First-principles data

formula; system; method; remark; result
Ni(CH₂CHCH₂)₂* → Ni(CH₂CHCH₂)* + CH₂CHCH₂* step on a mixed Ni/Si-terminated NiSi(111) slab carrying 5.2 co-adsorbed CH₃ per nm²; slab area 1.16 × 10⁻¹⁴ cm² per cell; harmonic transition-state theory on optB88-vdW//rev-vdW-DF2; "the same calculation in rev-vdW-DF2 missed its lab check on clean surfaces' barriers; the saddle has no imaginary mode on a rigid slab; the surface itself rearranges; the layer rearranges into a higher form than its reference, and a lower one may exist; getting through the layer probably has a higher barrier; the saddle is mainly another motion than the bond's breaking; may be too fast, as any rise to the separated fragments isn't counted"; "log10 of the forward rate constant in s⁻¹ at 200 °C 2.5; log10 of the forward rate constant in s⁻¹ at 300 °C 3.6; log10 of the forward rate constant in s⁻¹ at 400 °C 4.4; log10 of the unblocked reaction probability per gas-surface encounter at 300 °C (no blocking by the layer) -7.6"
reaction SiHCl₃* → SiCl₃* + H* on Si-terminated TaSi₂(10-12) precovered with 7.9 CH₃ per nm²; slab area 1.53 × 10⁻¹⁴ cm² per cell; harmonic transition-state theory on r²SCAN+rVV10//rev-vdW-DF2; "the same calculation in rev-vdW-DF2 missed its lab check on clean surfaces' barriers; the surface itself rearranges; the layer has a lower arrangement that the search missed; the barrier may be too low, as DFT didn't follow the whole path; may be too fast, as any rise to the separated fragments isn't counted"; "log10 of the forward rate constant in s⁻¹ at 200 °C 1.2; log10 of the forward rate constant in s⁻¹ at 300 °C 3.3; log10 of the forward rate constant in s⁻¹ at 400 °C 4.7"
reaction Mo(acac)3* → Mo(CH₃C(O)CC(CH₃)O)(acac)2* + H* on Mo(110) precovered with 24.0 B per nm²; 1.75 nm² cell, acac: acetylacetonate; harmonic transition-state theory on rev-vdW-DF2; "this method missed its lab check on clean surfaces' barriers; the search may have missed a lower arrangement of the layer; may be too fast, as any rise to the separated fragments isn't counted"; "log10 of the forward rate constant in s⁻¹ at 200 °C 5.4; log10 of the forward rate constant in s⁻¹ at 300 °C 6.8; log10 of the forward rate constant in s⁻¹ at 400 °C 7.7; log10 of the reactive sticking coefficient at 300 °C 0.0"
elementary step HCOOH* → COOH* + H* on F-covered Ru(0001) with 11.8 preadsorbed F atoms per nm²; slab area 1.02 × 10⁻¹⁴ cm² per cell; harmonic transition-state theory on RPBE//rev-vdW-DF2; -; "log10 of the forward rate constant in s⁻¹ at 200 °C -7.2; log10 of the forward rate constant in s⁻¹ at 300 °C -3.9; log10 of the forward rate constant in s⁻¹ at 400 °C -1.5; log10 of the reverse reaction rate per site in s⁻¹ at unit coverages and 300 °C 7.4"
elementary step SiF₂I* → SiF₂* + I* at the Si/Ti-terminated (0001) surface of Ti₅Si₃; -; harmonic transition-state theory on optB88-vdW//rev-vdW-DF2; "the same calculation in rev-vdW-DF2 missed its lab check on barriers; the program warned about an electronic state; the barrier may be far too high, as the top wasn't joined to the reactant; no saddle, as the path falls straight to the products"; "log10 of the forward rate constant in s⁻¹ at 200 °C 4.5; log10 of the forward rate constant in s⁻¹ at 300 °C 5.8; log10 of the forward rate constant in s⁻¹ at 400 °C 6.8; log10 of the reverse reaction rate per site in s⁻¹ at unit coverages and 300 °C -5.4"
the reaction Al(CH3)Cl* → Al(CH3)* + Cl* on Al/Cu-terminated η2-CuAl(001) (axes b < c < a); -; harmonic transition-state theory on r²SCAN+rVV10//rev-vdW-DF2; the same calculation in rev-vdW-DF2 missed its lab check on barriers; "log10 of the forward rate constant in s⁻¹ at 200 °C 5.9; log10 of the forward rate constant in s⁻¹ at 300 °C 7.1; log10 of the forward rate constant in s⁻¹ at 400 °C 8.0; log10 of the reverse reaction rate per site in s⁻¹ at unit coverages and 300 °C 8.5"
CH₃CH₂OH* dissociating to CH₃CHOH* + H* on Rh(111) at 2.5 Me-amd/nm²; 1.57 nm² cell, Me-amd: N,N'-dimethylacetamidinate; harmonic transition-state theory on RPBE//rev-vdW-DF2; the reactant is unbound in this method, so this means little; "log10 of the forward rate constant in s⁻¹ at 200 °C 2.3; log10 of the forward rate constant in s⁻¹ at 300 °C 4.1; log10 of the forward rate constant in s⁻¹ at 400 °C 5.3"
the reaction Hf(NH3)Br2* → Hf(HBr)(NH2)Br* on Hf/N-terminated HfN(100); -; harmonic transition-state theory on optB88-vdW//rev-vdW-DF2; "the same calculation in rev-vdW-DF2 missed its lab check on barriers; only an estimate, as no saddle converged"; "log10 of the forward rate constant in s⁻¹ at 200 °C -2.7; log10 of the forward rate constant in s⁻¹ at 300 °C 0.0; log10 of the forward rate constant in s⁻¹ at 400 °C 1.9; lg(k_rev/s⁻¹) at 300 °C 11.4"
the reaction CHCCH* → CHCC* + H* on Al/Ru-terminated RuAl(110); -; harmonic transition-state theory on rev-vdW-DF2; this method missed its lab check on barriers; "log10 of the forward rate constant in s⁻¹ at 200 °C 8.1; log10 of the forward rate constant in s⁻¹ at 300 °C 9.0; log10 of the forward rate constant in s⁻¹ at 400 °C 9.7; log10 of the reverse reaction rate per site in s⁻¹ at unit coverages and 300 °C 5.7"
Al(CH₃)₂Cl* → Al(CH₃)Cl* + CH₃* on the Al/Co-terminated CoAl(110) surface with 14.3 preadsorbed Al atoms/nm²; slab area 0.91 × 10⁻¹⁴ cm² per cell; harmonic transition-state theory on r²SCAN+rVV10//rev-vdW-DF2; "the same calculation in rev-vdW-DF2 missed its lab check on clean surfaces' barriers; it may split as it lands; the slab's lower magnetic state isn't used; may be too fast, as any rise to the separated fragments isn't counted"; "log10 of the forward rate constant in s⁻¹ at 200 °C 11.9; log10 of the forward rate constant in s⁻¹ at 300 °C 12.1; log10 of the forward rate constant in s⁻¹ at 400 °C 12.3"
reaction CoCp(CO)2* → Co(CO)2* + (Cp)* on Co(0001); -; harmonic transition-state theory on rev-vdW-DF2; "this method missed its lab check on barriers; the path may rise further; only an estimate, as no saddle converged"; "log10 of the forward rate constant in s⁻¹ at 200 °C 1.1; log10 of the forward rate constant in s⁻¹ at 300 °C 3.2; log10 of the forward rate constant in s⁻¹ at 400 °C 4.6; log10 of the reverse reaction rate per site in s⁻¹ at unit coverages and 300 °C 0.9; log10 of the reactive sticking coefficient at 300 °C 0.0"
HI(ads) + O(ads) → OH(ads) + I(ads) on Co/Si-terminated CoSi₂(110); -; harmonic transition-state theory on rev-vdW-DF2; "this method missed its lab check on barriers; a lower minimum lies just before the saddle"; "base-10 logarithm of the per-site forward rate constant in s⁻¹ at 200 °C and unit coverages 13.0; base-10 logarithm of the per-site forward rate constant in s⁻¹ at 300 °C and unit coverages 13.0; base-10 logarithm of the per-site forward rate constant in s⁻¹ at 400 °C and unit coverages 12.8"
reaction between adsorbed H₂O and one oxygen adatom forming 2 surface-bound OH species on the (100) face of iridium; -; harmonic transition-state theory on RPBE//rev-vdW-DF2; a lower minimum lies just before the saddle; "base-10 logarithm of the per-site forward rate constant in s⁻¹ at 200 °C and unit coverages 12.8; base-10 logarithm of the per-site forward rate constant in s⁻¹ at 300 °C and unit coverages 12.4; base-10 logarithm of the per-site forward rate constant in s⁻¹ at 400 °C and unit coverages 12.2"
the reaction SiCl4* → SiCl3* + Cl* on Si-terminated tetragonal WSi2(112) precovered with 4.8 CH3 per nm²; 1.24 nm² cell; harmonic transition-state theory on optB88-vdW//rev-vdW-DF2; "the same calculation in rev-vdW-DF2 missed its lab check on clean surfaces' barriers; only an estimate, as no saddle converged; may be too fast, as any rise to the separated fragments isn't counted"; "log10 of the forward rate constant in s⁻¹ at 200 °C -3.4; log10 of the forward rate constant in s⁻¹ at 300 °C -0.5; log10 of the forward rate constant in s⁻¹ at 400 °C 1.5; log10 of the unblocked reaction probability per gas-surface encounter at 300 °C (no blocking by the layer) -13.5"
the reaction SiHF2* → SiHF* + F* on Pt(111); -; harmonic transition-state theory on rev-vdW-DF2; this method missed its lab check on barriers; "log10 of the forward rate constant in s⁻¹ at 200 °C -4.9; log10 of the forward rate constant in s⁻¹ at 300 °C -1.8; log10 of the forward rate constant in s⁻¹ at 400 °C 0.3; log10 of the reverse reaction rate per site in s⁻¹ at unit coverages and 300 °C 10.8"
dissociation of H from adsorbed AlH₂(N(CH₃)₃), leaving AlH(N(CH₃)₃)* with H* also adsorbed, on the Al-terminated (10-11) facet of Ni₂Al₃; -; harmonic transition-state theory on optB88-vdW//rev-vdW-DF2; the same calculation in rev-vdW-DF2 missed its lab check on barriers; "log10 of the forward rate constant in s⁻¹ at 200 °C 9.8; log10 of the forward rate constant in s⁻¹ at 300 °C 10.5; log10 of the forward rate constant in s⁻¹ at 400 °C 10.9; log10 of the reverse reaction rate per site in s⁻¹ at unit coverages and 300 °C 8.5"